{"compound": "Zr2Co2GeTe", "space_group": "R3m", "system": "(11-20) surface, no spin", "method": "r2SCAN meta-GGA", "IP [eV]": 3.79}
{"compound": "Y2Te3", "space_group": "Immm", "method": "r²SCANh", "V/N [A^3/atom]": 35.8}